Computed values

## As4 In7 P3 (R3), Se_P defect, 1/6 substitution
GGA-PBEsol results
calculated ε(lowest unoccupied) − ε(highest occupied): 0.000 eV